First-principles data

Task: estimate the PBE result for hcp nickel (under biaxial strain of +3% in the (0001) plane).
Answer: magnetic moment 0.65 μB/atom
As measured, unstrained Ni (Fm-3m) has a saturation moment per atom of 0.604 μB (extrapolated to 0 K).

Q: What does PBEsol give for trigonal Ni₂Co₂SiGe (space group P3m1, #156) (at a pressure of 2.5 GPa) (remark: doubtful)?
A: The magnetic moment is 0.03 μB/atom.

Task: estimate the PBE result for cubic Zn₂Mn₃C (space group P4₁32, #213).
Answer: magnetic moment 0.90 μB/atom

Q: What does optB88-vdW give for orthorhombic nickel(II) tungstate (space group Cmmm, #65) (ferromagnetic (001) planes stacked antiferromagnetically)?
A: The magnetic moment is 0.00 μB/atom.

Q: What does PBEsol give for monoclinic Pd₃CoFe₃ (space group Cm, #8) (same cell size and shape as Fe₃CoNi₃)?
A: The magnetic moment is 1.33 μB/atom.

Task: estimate the PBE+U result for orthorhombic SnIn₄Eu₂Sr (space group Cmcm, #63).
Answer: magnetic moment 1.79 μB/atom

Task: estimate the PBE result for orthorhombic AlCoZr (space group Amm2, #38).
Answer: magnetic moment 0.00 μB/atom

Task: estimate the PBE+U result for monoclinic VCdGeO₅ (space group C2/c, #15).
Answer: magnetic moment 0.12 μB/atom

Q: What does PBE give for tetragonal WVO₅ (space group I4mm, #107) (same cell size and shape as HfWO₅)?
A: The magnetic moment is 0.14 μB/atom.

Task: estimate the PW91 result for K2NaMoF6 (space group Fm-3m).
Answer: magnetic moment 0.30 μB/atom

Task: estimate the PBE result for orthorhombic Ni₈PtFe₃ (space group Pmmm, #47).
Answer: magnetic moment 1.15 μB/atom

Q: What does rSCAN give for YBaCuFeO5 (space group P4mm) (+3% uniaxial strain along [001])?
A: The magnetic moment is 0.54 μB/atom.